Within LDA, CaLi2Si2 (No. 139) (at 6 GPa) is found to have an electronic DOS in a window of about ±0.2 eV centered on the Fermi energy of 0.289 states/eV per atom.